DFT results

Calculations on a niobium dopant on an indium site (Nb_In) in monoclinic In2Ge2O7 (1 out of 6) with r2SCAN yield a substitution energy E_sub of -0.7 eV.
With PET-OMAD-S (machine-learned potential), we obtain for Ga substituting for In (site 1 of 2) in In2Al4N5As (space group P3m1) (1 in 6) a substitution energy E_sub of -1.5 eV.
With r2SCAN+D3(BJ), we obtain for a hafnium dopant on a vanadium site (Hf_V) (site 1 of 3) in V5S8 (space group C2/m) (1 out of 10) (remark: doubtful: it includes the strain energy of another functional's geometry) a substitution energy E_sub of -1.9 eV.
With PBEsol, we obtain for a carbon dopant on a tin site (C_Sn) (site 1 of 2) in Si2GeSn (space group R3m) (1 out of 8) a substitution energy E_sub of 1.6 eV.
With r2SCAN, we obtain for a platinum dopant on a nickel site (Pt_Ni) in Ru3IrNiAl5 (space group P4mm) (1 out of 4) a substitution energy E_sub of -1.0 eV.
Calculations on Zn substituting for In (next to 2 As and 2 P) in In3Ga2P4As (space group I-4m2) (1 in 9) with MACE-MPA-0 (machine-learned potential) yield a substitution energy E_sub of -0.1 eV.
Calculations on a cadmium dopant on a gold site (Cd_Au) in Pt3Au (space group C2/m) (1 out of 9) with SG4 (remark: doubtful: it includes the strain energy of another functional's geometry) yield a substitution energy E_sub of -0.8 eV.
Calculations on a silicon dopant on a gallium site (Si_Ga) in MgIr4Zn2Ga (space group P4/mmm) (1 out of 4) with GAM (remark: doubtful: it includes the strain energy of another functional's geometry) yield a substitution energy E_sub of -1.5 eV.
Calculations on a hafnium dopant on a zirconium site (Hf_Zr) (site 1 of 2) in Zr3MoRu2Si3 (space group Cm) (1 out of 9) with PBEsol yield a substitution energy E_sub of 0.0 eV.
With HSE06, we obtain for a fluorine dopant on an oxygen site (F_O) (4-fold site) in Rb2Li2ThO4 (space group C2/m) (1 out of 16) (remark: doubtful: it includes the strain energy of another functional's geometry) a substitution energy E_sub of 0.8 eV.
Calculations on As substituting for S (site 2 of 4) in SnW2MoS8 (space group P-6m2) (1 in 24) with r2SCAN+rVV10 (remark: doubtful: it includes the strain energy of another functional's geometry) yield a substitution energy E_sub of 2.0 eV.
With HSE06, we obtain for Ti substituting for Sc in ScRh3C (space group Pm-3m) (1 in 8) (remark: doubtful: it includes the strain energy of another functional's geometry) a substitution energy E_sub of 1.7 eV.
With HSE06, we obtain for In substituting for Ga (9-fold site) in MnGa5 (space group I4/mcm) (1 in 20) (remark: doubtful: it includes the strain energy of another functional's geometry) a substitution energy E_sub of 0.1 eV.
Calculations on a zinc dopant on a nickel site (Zn_Ni) in CaYNi2As2 (space group P6_3/mmc) (1 out of 12) with AM05 (remark: doubtful: it includes the strain energy of another functional's geometry) yield a substitution energy E_sub of 0.3 eV.
With r2SCAN, we obtain for a strontium dopant on a barium site (Sr_Ba) in BaMg2AgGa (space group I4mm) (1 out of 5) a substitution energy E_sub of 0.0 eV.
With HSE06, we obtain for La substituting for Y (site 1 of 2) in Y6GaTe5 (space group C2/m) (1 in 18) a substitution energy E_sub of -0.4 eV.
With LDA, we obtain for a gallium dopant on a silicon site (Ga_Si) (site 2 of 2) in SnSiGe2 (space group P-4m2) (1 out of 6) a substitution energy E_sub of -0.1 eV.
Calculations on an indium dopant on a silver site (In_Ag) in YPtAg2 (space group I4/mmm) (1 out of 18) with WC (remark: doubtful: it includes the strain energy of another functional's geometry) yield a substitution energy E_sub of 0.2 eV.
Calculations on a germanium dopant on a silicon site (Ge_Si) in IrPtSi (space group F-43m) (1 out of 8) with HSE06 yield a substitution energy E_sub of 1.3 eV.
Calculations on a palladium dopant on a gold site (Pd_Au) in Nb6RhAu (space group Pm-3) (1 out of 4) with vdW-DF2 (remark: doubtful: it includes the strain energy of another functional's geometry) yield a substitution energy E_sub of -0.3 eV.
Calculations on a lithium dopant on a gallium site (Li_Ga) in Ga2S2Te (space group I4_1md) (1 out of 12) with PBEsol yield a substitution energy E_sub of 0.6 eV.
With WC, we obtain for Re substituting for Nb (7-fold site) in Nb5Se4 (space group I4/m) (1 in 15) (remark: doubtful: it includes the strain energy of another functional's geometry) a substitution energy E_sub of 2.4 eV.
Calculations on a tungsten dopant on a silicon site (W_Si) in fluorite-type CoSi2 (space group Fm-3m) (1 out of 16) with rev-vdW-DF2 (remark: doubtful: it includes the strain energy of another functional's geometry) yield a substitution energy E_sub of 0.7 eV.
Calculations on a cobalt dopant on a nickel site (Co_Ni) (site 1 of 2) in HfMoNi6 (space group P-6m2) (1 out of 18) with r2SCAN yield a substitution energy E_sub of 0.4 eV.
Calculations on W substituting for In (site 1 of 2) in InSb-IV (space group Cmcm) (1 in 12) with r2SCAN (remark: doubtful: it includes the strain energy of another functional's geometry) yield a substitution energy E_sub of 2.6 eV.
With PET-OMat-S (machine-learned potential), we obtain for a phosphorus dopant on an arsenic site (P_As) (site 4 of 4) in Ga6AlAs7 (space group I-4m2) (1 out of 14) a substitution energy E_sub of -0.2 eV.
With PBEsol, we obtain for a gallium dopant on a tin site (Ga_Sn) (site 2 of 2) in SnSi2Ge3 (space group Pmm2) (1 out of 8) a substitution energy E_sub of -0.2 eV.
Calculations on an antimony dopant on a selenium site (Sb_Se) (site 2 of 2) in Mg2SeTe (space group Cm) (1 out of 12) with r2SCAN yield a substitution energy E_sub of 3.3 eV.
Calculations on an antimony dopant on a lead site (Sb_Pb) (site 3 of 5) in Pb5CdSe3Te3 (space group Pmm2) (1 out of 10) with HSE06 (remark: doubtful: it includes the strain energy of another functional's geometry) yield a substitution energy E_sub of 1.4 eV.
Calculations on a germanium dopant on a tin site (Ge_Sn) in Pd5SnSe (space group P4/mmm) (1 out of 4) with BEEF-vdW (remark: doubtful: it includes the strain energy of another functional's geometry) yield a substitution energy E_sub of 0.8 eV.
With r2SCAN+rVV10, we obtain for Zn substituting for Cu in CsCu3O2 (space group P-3m1) (1 in 18) (remark: doubtful: it includes the strain energy of another functional's geometry) a substitution energy E_sub of 1.0 eV.
Calculations on a lead dopant on a tin site (Pb_Sn) in K2NbSnO6 (space group Fm-3m) (1 out of 4) with LDA (remark: doubtful: it includes the strain energy of another functional's geometry) yield a substitution energy E_sub of 3.0 eV.